Simulation summary

## CsKCAs₂ (C2/m), 2/2 superlattice
HSE06 hybrid DFT results
mean shortest distance from K to any other atom: 3.058 angstrom
mean shortest distance from Cs to any other atom: 3.338 angstrom